HSE06 run on orthorhombic Pt3Ag5 [Cmmm, No. 65] (remark: doubtful) finished: DOS near EF (about ±0.2 eV) = 0.320 states/eV per atom
r²SCAN run on orthorhombic CaAuO2 [Cmmm, No. 65] finished: DOS near EF (about ±0.2 eV) = 0.042 states/eV per atom, Hill shear modulus = 43.84 GPa, polycrystalline Young's modulus (Hill) = 116.7 GPa, ν_VRH = 0.331, polycrystalline P-wave velocity = 4.645 km/s, transverse elastic wave velocity in the polycrystal = 2.336 km/s